First-principles data

## (101)-oriented alpha-cristobalite SiO2 with 4.9 Q3 Si-OH surface sites per nm², band of the bend of OH bonded to Si (mixed with the Si-O stretch of OH bonded to Si; motion of the slab's own bonds; the higher in wavenumber of 2 such; 4 modes per cell) at the reacting site before the step O-SiMe3* + BCl3 → O-BCl2* + SiMe3Cl (earlier: SiMe3(NMe2) binds at O-H and loses NMe2 as HNMe2), cell area 1.6 nm²
rev-vdW-DF2 results
remark: such values missed their lab check in r2SCAN+rVV10
intensity-weighted centroid of the harmonic frequencies: 974 cm-1